Simulation summary

We ran binary-encounter-Bethe (BEB) theory on Hartree-Fock orbitals with an ωB97M-V threshold on gaseous GeF3Br (name: bromotrifluorogermane) (remark: not checked against measurements) and found that its electron-impact ionization rate coefficient (Maxwellian electrons, kT = 2 eV) is 7.4e-17 m³/s, its electron-impact ionization rate coefficient (Maxwellian electrons, kT = 3 eV) is 8.3e-16 m³/s, its electron-impact ionization rate coefficient (Maxwellian electrons, kT = 5 eV) is 6.9e-15 m³/s and its electron-impact ionization rate coefficient (Maxwellian electrons, kT = 10 eV) is 4.4e-14 m³/s.

When an F atom (in F4W; bonded to W, and to Si of the surface) of reacted WF6 (split into F4W (on N and Si) and 2 × F (on Si)) on bare β-Si3N4(0001) (coverage 0.67 per nm²) is calculated with PBEsol ΔSCF on r2SCAN+rVV10 geometries (remark: not checked against measurements; the surface is metastable, as it has a lower form; other products may be lower), the core-level F 1s binding-energy shift (relative to F bonded to W in gaseous WF6) is -0.05 eV.

When the breaking of the Si-O bond in a cluster model of SiO2, Si(OH)3-OSiH3, on reaction with H2SO4 in the aqueous phase (with 3 extra water molecules treated explicitly, 1 mol L⁻¹ preassembled etchant, via an associative pathway) is calculated with PBE0-D3(BJ)/SMD//B3LYP-D4 (remark: this method missed its lab check; in ωB97M-V/SMD it lies below a neighboring minimum, so is no barrier from that side), the Gibbs energy of the first transition state relative to the separated reactants (Si-O forms and 2 H transfers, 25 °C) is 59.3 kJ/mol.

When wurtzite Al0.67Sc0.33N carrying Be on the cation sublattice at 4.17% site occupancy and O on the anion sublattice at 4.17% site occupancy (fully relaxed, single Al30Sc16Be2N46O2 SQS) is calculated with r2SCAN+rVV10, the volume per cation site is 22.88 Å³, the c/a ratio is 1.522 and the mean internal parameter u is 0.3944.

We ran HSE06 ΔSCF on r2SCAN+rVV10 geometries on a C atom (in C8H21HfN2; bonded to 2 H, N and C; C-N 1.45 Å, C-C 1.53 Å) of the adsorbed product of the step O-Hf(NEt2)3* → O-HfH(NEt2)2* + EtN=CHMe (earlier: Hf(NEt2)4 binds at O-H and loses NEt2 as HNEt2) on (101) surface of α-cristobalite SiO2 with a single-silanol density of 4.9 nm⁻² (adsorbate coverage of 0.61 per nm²) (remark: its lab check passed, but had no case like this; the product may have lower forms) and found that its core-level C 1s binding energy (from the vacuum level of the adsorbate-free surface, calibrated to one measured line) is 291.24 eV.

When an S atom (bonded to 2 Ni and 2 Al of the surface) of reacted SF4 (split into S (on Al and Ni), 2 × F (on Al and Ni) and 2 × F (on Al)) on bare NiAl(110) (coverage 1.08 per nm²) is calculated with RPBE ΔSCF on r2SCAN+rVV10 geometries (remark: not checked against measurements; other products may be lower), the core-level S 2p3/2 binding-energy shift (relative to S bonded to 4 F in gaseous SF4, after adding the adsorbate-free surface's work function) is -10.92 eV.

We ran RPA@PBEsol//r2SCAN+rVV10 on distorted cubic TaN(100), bare, with adsorbed NH3 (associative (non-dissociative) adsorption at 0.65 nm⁻²) (remark: not checked against measurements; the thin slab distorts; the surface is metastable, as it has a lower form) and found that its adsorption energy (negative if bound) is -1.25 eV.

When the gas-phase reaction TiCpMe3 → TiCpMe2 + Me is calculated with a collision-limit estimate on ωB97M-V//PBE0-D3(BJ) (remark: not checked against measurements), the log10 of an upper bound on the high-pressure rate constant in s⁻¹ (200 °C) is -6.6, the log10 of an upper bound on the high-pressure rate constant in s⁻¹ (300 °C) is -2.4 and the log10 of an upper bound on the high-pressure rate constant in s⁻¹ (400 °C) is 0.6.